First-principles data

triclinic Ag$_2$AlSe$_4$Te (space group P1, no. 1), Si at the Al position (Si$_{\mathrm{Al}}$), substituted fraction x = 1/4 by hybrid DFT (HSE06) → D(E) averaged from about 0.4 eV below to about 0.4 eV above E$_F$ 0.305 states/eV per atom
monoclinic Mg$_3$N$_4$SnSr(010) surface (space group Cm, no. 8), t$_{film}$ = 6.9 Å by DFT (r2SCAN) → ionization potential 4.1 eV
tetragonal AgBiSn(110) surface (space group I4mm, no. 107), t$_{film}$ = 11.9 Å by OFR2 (remark: doubtful: it includes the strain energy of another functional's geometry) → surface formation energy 0.3 J m-2
tetragonal Ag$_4$Au$_5$Pt(101) surface (space group P4/mmm, no. 123), t$_{film}$ = 11.3 Å by DFT (LDA) (remark: doubtful) → D(E) averaged from about 0.2 eV below to about 0.2 eV above E$_F$ 0.428 states/eV per atom
MgNiSc, thin (001)-oriented layer, about 8 Å thick, orientation given in the ordered crystal's axes, with indium in place of the outermost magnesium by DFT-PBEsol → D(E) averaged from about 0.2 eV below to about 0.2 eV above E$_F$ 0.642 states/eV per atom
trigonal B$_2$CGa$_3$Ni$_9$ (space group P$\bar{3}$m1, no. 164) by DFT (r2SCAN) (remark: doubtful: the cell and its end members may not have kept one structure) → E$_{mix}$ (ref. Ni$_3$GaC and Ni$_3$GaB, both Pm$\bar{3}$m) 0.415 meV per atom
orthorhombic AlPd$_5$Pt$_2$ (space group Pbam, no. 55), neutral Pd-site vacancy (V$_{\mathrm{Pd}}$) (site 3 of 3), 32 atoms/cell by DFT-PBEsol → D(E) averaged from about 0.4 eV below to about 0.4 eV above E$_F$ 1.028 states/eV per atom
orthorhombic InScZr$_4$(010) surface (space group Cmmm, no. 65), t$_{film}$ = 14.1 Å by HISS → D(E) averaged from about 0.2 eV below to about 0.2 eV above E$_F$ 1.282 states/eV per atom
NiPt$_2$W, thin (100)-oriented layer, approximately 10 Å in thickness, {110}-oriented in the parent tetragonal frame, palladium in place of the outermost nickel by GAM → D(E) averaged from about 0.2 eV below to about 0.2 eV above E$_F$ 0.737 states/eV per atom
CaBe2Ge2-type Co$_2$P$_2$Th(100) surface, t$_{film}$ = 6.0 Å by DFT-PBEsol → work function φ 3.9 eV
hexagonal MgTi$_5$(11$\bar{2}$0) surface (space group P$\bar{6}$m2, no. 187), t$_{film}$ = 4.4 Å by DFT (r2SCAN) → average nearest-neighbor distance 2.744 angstrom, vertical distance between the film's topmost and bottommost nuclei 3.402 angstrom, minimum atomic pair distance r$_{min}$ 2.657 angstrom
HgSe, neutral Se-site vacancy (V$_{\mathrm{Se}}$) in a sheet, 32 atoms/cell by DFT (r2SCAN) → calculated maximum gap around the Fermi energy 1.244 eV, calculated energy separation between the highest filled and lowest empty states 1.244 eV
Sn$_2$V, thin (0001)-oriented layer, t ≈ 7 Å, outermost Sn atoms replaced with Pb by DFT-PBEsol (remark: doubtful) → D(E) averaged from about 0.2 eV below to about 0.2 eV above E$_F$ 1.109 states/eV per atom, spin polarization near the Fermi level 18.46 %
Zr8Ge2C3N3 (space group P-3m1) by hybrid DFT (HSE06) → D(E) averaged from about 0.4 eV below to about 0.4 eV above E$_F$ 0.255 states/eV per atom
trigonal AgAl (space group P$\bar{3}$, no. 147), neutral antisite Ag on the Al sublattice (Ag$_{\mathrm{Al}}$), 36 atoms/cell by DFT (r2SCAN) → mean outward displacement of first-shell atoms from the defect site 0.020 angstrom, maximum atomic displacement in the host lattice 0.136 angstrom
CuAu-type CuInS$_2$, Au at the In position (Au$_{\mathrm{In}}$), substituted fraction x = 1/8 by SevenNet-0+D3(BJ) (machine-learned potential) → substitutional energy 1.6 eV
hexagonal Au$_5$Sc(10$\bar{1}$0) surface (space group P$\bar{6}$2m, no. 189), t$_{film}$ = 17.3 Å by HISS → work function φ 4.6 eV
tetragonal AuCu$_2$Zn (space group I4/mmm, no. 139) by DFT-PBEsol → ΔH$_f$ -0.1 eV per atom
tetragonal Al$_3$LaSc$_2$(110) surface (space group P4/mmm, no. 123), t$_{film}$ = 4.9 Å by DFT (r2SCAN) → work function φ 3.1 eV
rhombohedral CuPt$_3$(11$\bar{2}$0) surface (space group R$\bar{3}$m, no. 166), t$_{film}$ = 6.8 Å by optPBE-vdW → D(E) averaged from about 0.2 eV below to about 0.2 eV above E$_F$ 1.408 states/eV per atom
orthorhombic As$_2$BaCdSr(100) surface (space group Cmc2$_1$, no. 36), t$_{film}$ = 4.5 Å by hybrid DFT (HSE06) → calculated E$_g$ 1.4 eV
rhombohedral Cl$_3$LiMn (space group R$\bar{3}$, no. 148) by SevenNet-0 (machine-learned potential) → Hill shear modulus 5.75 GPa, VRH-averaged elastic modulus E 15.59 GPa, elastic modulus C$_{11}$ 38.04 GPa, elastic modulus C$_{12}$ 14.82 GPa, elastic modulus C$_{13}$ 6.55 GPa, elastic modulus C$_{33}$ 32.22 GPa
CdI2-type CaI$_2$ (space group P$\bar{3}$m1, no. 164), nanosheet, 4-layer by HSE06+D3 → electron affinity χ 2.4 eV
Hf4SSe3Te4 (space group Pm), neutral Se vacancy (site 2 of 3), 24-atom cell, from the pure elements by HSE06+D3(BJ) (remark: doubtful: it includes the strain energy of another functional's geometry) → energy of formation 4.8 eV
trigonal NbS$_8$TaW$_2$ (space group P3m1, no. 156), neutral W-site vacancy (V$_{\mathrm{W}}$) (site 2 of 2), 36 atoms/cell by r2SCAN+rVV10 → D(E) averaged from about 0.4 eV below to about 0.4 eV above E$_F$ 0.374 states/eV per atom
tetragonal Au$_2$InNi(100) surface (space group I4/mmm, no. 139), t$_{film}$ = 4.0 Å by BEEF-vdW → D(E) averaged from about 0.2 eV below to about 0.2 eV above E$_F$ 0.573 states/eV per atom
rhombohedral AlBiS$_2$(11$\bar{2}$0) surface (space group R$\bar{3}$m, no. 166), t$_{film}$ = 8.7 Å by HISS (remark: doubtful: it includes the strain energy of another functional's geometry) → surface formation energy 0.5 J m-2
MgCu2SiS2Se2 (space group Fmm2), (110) surface, 13.8 Å film by DFT (r2SCAN) → ionization potential 5.6 eV
YbHg (space group Pm-3m), Sc substituting for Yb, 1 in 16 by SevenNet-0 (machine-learned potential) → substitutional energy 0.6 eV
tetragonal BiSi$_2$Sr$_5$ (space group I4/mcm, no. 140) by DFT (r2SCAN) → lattice parameter a 8.309 angstrom, unit-cell parameter c 15.80 angstrom
cubic MgPt$_7$ (space group Fm$\bar{3}$m, no. 225) by DFT-PBEsol → D(E) averaged from about 0.4 eV below to about 0.4 eV above E$_F$ 1.007 states/eV per atom
monoclinic Be$_2$HgS$_4$Zn(010) surface (space group Cm, no. 8), t$_{film}$ = 7.3 Å by HSEsol → calculated minimum direct band gap 3.300 eV